At the r2SCAN+rVV10 level, a pristine Si-O bond near the interface of nitrided SiO$_{2}$ on the Si(001) substrate (0.9 Å into the amorphous SiO2 from interface 1, total charge 0, reaction: among the atoms of Si-O + H2O, a step that breaks O-H and forms Si-O and O-H) (remark: one path at one site in one model; the reactants have a lower arrangement; not checked against measurements) shows an energy of the final state relative to the initial state of 1.46 eV.
At the r2SCAN level, a near-interface As dangling bond with two As-Ga back bonds in Al$_{2}$O$_{3}$/As-terminated GaAs(001) (0.7 Å into the GaAs from interface 1, the upper As-terminated (001) face of GaAs against Al2O3, total charge -1, reaction: As-H + H in a bond of the channel → bare As + H2) (remark: one path at one site in one model; the bonds that change differ from those named; the H2 is bound to the site; an end point may not be fully relaxed; the path dips below its end; not checked against measurements) shows an energy of the final state relative to the initial state of 1.08 eV.
According to HSE06, a C dangling-bond centre (C adatom over second-layer C, three Si neighbours) near the nitrided-SiO$_{2}$ interface of polar-face 4H-SiC (0.5 Å into the amorphous SiO2 from interface 1, the Si face, (0001), of 4H-SiC against nitrided SiO2, total charge +1, reaction: C-H → bare C + H in a nearby bond) (remark: one path at one site in one model; the bonds that change differ from those named; an end point may not be fully relaxed; the path dips below its end; this method missed its lab check) has an energy of the final state relative to the initial state of 2.09 eV.
According to HSE06, a regular Hf-O bond near the interface of HfO2 on Ge(001) (1.8 Å into the amorphous HfO2 from interface 1, the upper (001) face of Ge against HfO2, total charge 0, reaction: among the atoms of Hf-O + H2O, a step that breaks Ge-Ge, O-Hf, O-Hf, Hf-O and O-H and forms Ge-O, Hf-O, Hf-O and O-H) (remark: one path at one site in one model; an end point may not be fully relaxed; the path dips below its start; not checked against measurements) has an energy of the final state relative to the initial state of -0.89 eV.
According to RPBE, trivalent Ge center back-bonded to two Ge atoms and one O atom near the Ge(001)/GeO$_{2}$ interface (0.9 Å into the Ge from interface 1, total charge 0, reaction: among the atoms of Ge-Cl + H2O, a step that breaks Ge-Cl and O-H and forms Ge-O, Ge-Cl, Ge-O and O-H) (remark: one path at one site in one model; may include a change elsewhere in the stack; not checked against measurements) has an energy of the final state relative to the initial state of -0.18 eV.